{"formula": "Ti₂ZrPb₃O₉", "sg": "No. 99", "case": "-3% biaxial strain parallel to (001)", "xc": "PBEsol", "computed bandgap [eV]": 1.63}
{"formula": "GeHf₃O₈", "sg": "No. 149", "xc": "PBE0@PBE", "computed bandgap [eV]": 6.96}